First-principles data

## atomic Cl adsorbed on α-cristobalite SiO2(101) with 4.9 Si-CH3 per nm², coverage 0.61 per nm², reacted: on 1 Si, CH3 came loose from the slab, and in the surface 1 Si-C bond opened
ωB97M-V//r2SCAN+rVV10 results
remark: not checked against measurements; other products may be lower
reactive adsorption energy from the gas (negative if exothermic): -0.97 eV

## CO2/Si(100)-(2×1) with OH and H on opposite ends of each dimer and every OH on the same side of the row, coverage 0.85 per nm², reacted: 1 of its O on 1 Si, its C on 1 Si, inserted into a surface bond, and in the surface 1 Si-Si bond opened
HSE06-D3//r2SCAN+rVV10 results
remark: not checked against measurements; other products may be lower
reactive adsorption energy from the gas (negative if exothermic): -0.61 eV

## trisilylamine adsorbed on bare monoclinic HfO2(-111), coverage 0.76 per nm², reacted: split into SiH3 (on O) and Si2NH6 (on Hf), 1 Si-N bond opened
r2SCAN+rVV10 results
remark: not checked against measurements; other products may be lower
reactive adsorption energy from the gas (negative if exothermic): -2.66 eV